Simulation summary

| crystal | functional | distance from selenium to the furthest atom in its first coordination sphere [angstrom] |
|---|---|---|
| ferroselite (FeSe2) | DFT (PBEsol) | 2.563 |